When a (100)-oriented surface of LaPtGa2Al4 (space group P4/mmm) (Ga2Al2 termination above LaPtAl2) is calculated with DFT (r2SCAN), the E_vac − EF is 4.7 eV.
When a magnesium dopant on an aluminum site in ordered Ga0.25Al0.75Sb (space group P-43m) is calculated with r²SCAN+rVV10 with HSE06 band edges, the (0/-1) level relative to the valence band maximum is 0.04 eV and the (0/-1) level's depth below the conduction band minimum is 1.08 eV.
When hafnium(IV) selenite (Hf(SeO3)2) (space group R3) is calculated with r²SCAN+rVV10, the 1L electron affinity is 1.49 eV, the out-of-plane distance between a layer's outermost nuclei is 3.98 angstrom, the strain ε of the layer when freed from the bulk is -0.3 %, the layer-to-layer distance in the crystal is 6.19 angstrom and the closest atomic contact between neighboring layers is 3.38 angstrom.
We ran DFT (r2SCAN) on a (111)-oriented surface of Pt2CuIn (space group P4/mmm) (Pt2CuIn termination above Pt2CuIn) and found that its change in distance of the outermost Pt atoms from the slab midplane on relaxation is -0.11 angstrom, its change in distance of the outermost Cu atoms from the slab midplane on relaxation is -0.08 angstrom and its change in distance of the outermost In atoms from the slab midplane on relaxation is 0.23 angstrom.
When a (001)-oriented surface of LuFe2Si2 (space group I4/mmm) (Si termination above 2 Fe) is calculated with DFT (r2SCAN), the E_vac − EF is 4.6 eV.
When a (001)-oriented surface of ordered Mg0.2Hg0.8Se (space group I-4m2) (half a plane of Hg termination above Se, Hg, Se, Hg, Se and Mg and, on the other side, half a plane of Hg termination above Se, Hg, Se and Mg) is calculated with r²SCAN+rVV10, the averaged surface energy E_surf is 0.25 J/m² and the mean surface stress (fxx + fyy)/2 (tension positive) is 0.3 N/m.
When a (10-11)-oriented surface of ordered Hf0.25Zr0.75N (space group R-3m) (half a plane of N termination above Zr, N and Hf and, on the other side, half a plane of N termination above Zr, N, Zr, N and Hf) is calculated with DFT (r2SCAN), the averaged surface energy E_surf is 2.61 J/m² and the mean surface stress (fxx + fyy)/2 (tension positive) is -0.7 N/m.
When Sc on Sb's site in Ca2ScSbO6 (space group P21/c) is calculated with r²SCAN with HSE06 band edges (remark: further charges may be stable), the no. of unpaired electrons for defect charge -1 is 1 and the no. of unpaired electrons for defect charge -2 is 0.00.